Formula; Symmetry; Method; Remark; Result
orthorhombic LaY2TaO7; Cmcm; HSE06 hybrid DFT; -; "calculated minimum vertical gap between the valence and conduction bands 5.56 eV; calculated band gap including spin-orbit coupling 5.23 eV; calculated smallest same-k valence-to-conduction gap with SOC 5.44 eV"
SrLa2SnO6; R3; HSE06 hybrid DFT; -; "calculated minimum vertical gap between the valence and conduction bands 5.45 eV; calculated band gap including spin-orbit coupling 5.09 eV; calculated smallest same-k valence-to-conduction gap with SOC 5.44 eV"
tetragonal K5HBr4; I4/mmm; r2SCAN+rVV10; -; calculated minimum vertical gap between the valence and conduction bands 4.12 eV
orthorhombic AuInZrS3; Cmcm; HSE06 hybrid DFT; -; "calculated minimum vertical gap between the valence and conduction bands 0.86 eV; calculated band gap including spin-orbit coupling 0.57 eV; calculated smallest same-k valence-to-conduction gap with SOC 0.81 eV"
orthorhombic Li4Sr3As2P2; Immm; HSE06 hybrid DFT; -; "calculated minimum vertical gap between the valence and conduction bands 0.95 eV; calculated band gap including spin-orbit coupling 0.63 eV"
triclinic Cu2NiTaO6; P1; HSE06 hybrid DFT; -; "calculated minimum vertical gap between the valence and conduction bands 1.77 eV; calculated band gap including spin-orbit coupling 1.70 eV"
monoclinic GaPSe2S2; C2; HSE06 hybrid DFT; -; "calculated minimum vertical gap between the valence and conduction bands 2.95 eV; calculated band gap including spin-orbit coupling 2.63 eV"
rhombohedral Ca2BiTaO6; R-3; r2SCAN meta-GGA; -; "calculated minimum vertical gap between the valence and conduction bands 2.74 eV; calculated band gap including spin-orbit coupling 2.31 eV"
triclinic CoSeO4·5H2O; P-1; HSE06 hybrid DFT; -; calculated minimum vertical gap between the valence and conduction bands 4.52 eV
monoclinic CsTaSBr4; C2; HSE06 hybrid DFT; -; "calculated minimum vertical gap between the valence and conduction bands 3.24 eV; calculated band gap including spin-orbit coupling 3.01 eV; calculated smallest same-k valence-to-conduction gap with SOC 3.18 eV"
CsHgScBr6; P312; r2SCAN+rVV10; -; "calculated minimum vertical gap between the valence and conduction bands 2.52 eV; calculated band gap including spin-orbit coupling 2.43 eV"
monoclinic TlFeF4; C2/c; r2SCAN+U; -; "calculated minimum vertical gap between the valence and conduction bands 2.80 eV; calculated band gap including spin-orbit coupling 2.79 eV"
triclinic C7H3Cl2NO4; P-1; r2SCAN+rVV10; -; calculated minimum vertical gap between the valence and conduction bands 2.49 eV
monoclinic Ni5(TeO3)4Cl2; C2/c; HSE06 hybrid DFT; -; "calculated minimum vertical gap between the valence and conduction bands 4.30 eV; calculated band gap including spin-orbit coupling 4.26 eV"
AlTe; R-3m; HSE06 hybrid DFT; -; "calculated minimum vertical gap between the valence and conduction bands 2.24 eV; calculated band gap including spin-orbit coupling 1.50 eV; calculated smallest same-k valence-to-conduction gap with SOC 2.17 eV"
monoclinic Fr2RuO2F4; C2/m; HSE06 hybrid DFT; -; "calculated minimum vertical gap between the valence and conduction bands 3.08 eV; calculated band gap including spin-orbit coupling 3.02 eV; calculated smallest same-k valence-to-conduction gap with SOC 3.06 eV"
monoclinic C14H15N3; Cc; HSE06 hybrid DFT; -; "calculated minimum vertical gap between the valence and conduction bands 4.42 eV; calculated band gap including spin-orbit coupling 4.37 eV"
orthorhombic InCrSe3; Cmc2_1; HSE06 hybrid DFT; -; calculated minimum vertical gap between the valence and conduction bands 1.62 eV
monoclinic CsAgDyCl5; C2/c; r2SCAN+rVV10; 4f levels left out; calculated minimum vertical gap between the valence and conduction bands 3.76 eV
monoclinic In2USnSe4; P2/m; HSE06 hybrid DFT; -; calculated minimum vertical gap between the valence and conduction bands 0.95 eV
monoclinic NiH2I2; C2/m; HSE06 hybrid DFT; -; "calculated minimum vertical gap between the valence and conduction bands 2.56 eV; calculated band gap including spin-orbit coupling 2.36 eV"
rhombohedral K2RuW3O12; R-3m; HSE06 hybrid DFT; -; calculated minimum vertical gap between the valence and conduction bands 1.68 eV
chondrodite Mg5Si2O8F2; -; GW (G0W0@r2SCAN); -; "calculated minimum vertical gap between the valence and conduction bands 8.91 eV; Z factor at the valence band edge 0.82; Z_CBM 0.87"
Ba11Nb6S28; P1; HSE06 hybrid DFT; -; "calculated minimum vertical gap between the valence and conduction bands 1.34 eV; calculated band gap including spin-orbit coupling 1.24 eV"